Calculated properties

Task: estimate the optB88-vdW result for RhPtO4 (Pmmm, No. 47) (under biaxial strain of +1.2% in the (001) plane).
Answer: density of electronic states g(E) within roughly 0.4 eV on either side of the Fermi level 0.600 states/eV per atom

Q: What does PBEsol give for B2 MnPd (Pm-3m) (+1.5% biaxial strain in the (001) plane)?
A: The density of electronic states g(E) within roughly 0.4 eV on either side of the Fermi level is 0.577 states/eV per atom, the elastic strain energy is -6.071 meV/atom and the average in-plane stress (tensile positive) is -2.088 GPa.